DFT results

1. In₇RhGeO₈ [No. 216]: r2SCAN (remark: signs depend on the cell's orientation) Pockels coefficient (r41) -5.15 pm/V
2. CsTh₂(PO₄)₃ [No. 15]: HSE06 electronic permittivity 3.09, refractive index 1.76, birefringence 0.051, reflectance below the gap 0.075, electronic polarisability 24.5 Å³ per formula unit
3. Cd₂TeS [No. 115]: HSE06 + spin-orbit coupling undoped conductivity over relaxation time (600 K) 3.4e-05 ×10¹⁸ per Ω m s, undoped conductivity over relaxation time (900 K) 0.0029 ×10¹⁸ per Ω m s
4. Sr₃ErRhO₆ [No. 167], 600 K: r2SCAN cubic forces at classical thermal displacements percent of harmonic 20, four phonon percent of heat carrying phonons scattering 8, tunnelling percent of conductivity 18
5. PdCrO4 [Cmmm]: r2SCAN mean on site force constant (Pd) 586 N/m, mean on site force constant (Cr) 309 N/m, mean on site force constant (O) 250 N/m
6. RbNaTiO₃ [No. 15]: r2SCAN volume 15 Å³/atom
7. HoPtAl [No. 62]: r2SCAN phonon energy below which half of the resistivity at 77 K lies 9.8 meV
8. Ba₃Zn₆Si₄TeO₂₀ [No. 12]: r2SCAN energy above hull 0.0 meV/atom, cohesive energy 5.18 eV/atom, density 5.03 g/cm³, formation energy with spin-orbit coupling -2.448 eV/atom; vs measured: Ba3Zn6Si4TeO20 (monoclinic): density = 5.025 g/cm³ (X-ray)
9. coesite (SiO₂) [No. 15], 600 K: r2SCAN frequency below which heat is carried (50%) 92 cm-1, frequency below which heat is carried (90%) 489 cm-1
10. Zn₅SeS₄ [No. 119]: r2SCAN refractive indices for light polarised (across c) 2.369, refractive indices for light polarised (along c) 2.369
11. Rb₂LiAlBi₂ [No. 72]: HSE06 + spin-orbit coupling undoped Seebeck coefficient with scattering by density of states (300 K) -914 μV/K, undoped Seebeck coefficient with scattering by density of states (600 K) -474 μV/K, undoped Seebeck coefficient with scattering by density of states (900 K) -320 μV/K
12. Ba₄InSbO₈ [No. 65]: r2SCAN highest phonon frequency 710 cm-1, mean phonon frequency 263 cm-1, Debye temperature of the mean phonon frequency 505 K, widest phonon gap 22 cm-1, zero point energy 49.0 meV/atom, isochoric specific heat at 298 K 0.324 J/(g K)
13. MoO₃ [No. 33]: r2SCAN strongest infrared line 544 cm-1, strongest infrared line's intensity 2163 km/mol, total infrared intensity 8481 km/mol, highest polar longitudinal frequency 1029 cm-1
14. Bi₂MgTiO₆ [No. 146]: r2SCAN (remark: without LO-TO splitting) highest zone-center phonon frequency 705 cm-1
15. BiGaS3 [Ama2], electrons: r2SCAN + spin-orbit coupling highest power factor over relaxation time (with a coefficient of at least 100 microvolt per K, 300 K) 2.9 ×10¹⁰ W/(m K² s)
16. Nb₂BN [No. 63]: r2SCAN nearest neighbours (B–B) 1.84 Å, nearest neighbours (Nb–N) 2.18 Å